Mg$_2$K$_2$Si$_2$O$_7$ (P$\bar{3}$1m) by r²SCAN => calculated smallest direct gap 6.089 eV
(110)-oriented Bi$_3$CuO$_6$ surface (P2/m), 12.6 Å film by HSEsol => calculated smallest direct gap 1.431 eV
Al$_3$In$_2$P$_4$Sb (Cm) by r²SCAN+SOC => calculated smallest direct gap 1.710 eV
(11$\bar{2}$0)-oriented Zn$_2$KRbP$_2$ surface (P$\bar{3}$m1), 6.1 Å film by r²SCAN => calculated smallest direct gap 1.466 eV